Computed values

PbTi3O7 [P2_1/m], wavelength: 193; HSE06 with independent particles; HSE06 absorption coefficient at 193 nm: 94.49 per μm; ε∞ (HSE06-IPA): 5.03; Abbe number from the HSE06 band structure: 22.3
Mg3CdS4 [Pm-3m], wavelength: 193; HSE06 with independent particles; HSE06 absorption coefficient at 193 nm: 99.96 per μm; ε∞ (HSE06-IPA): 5.43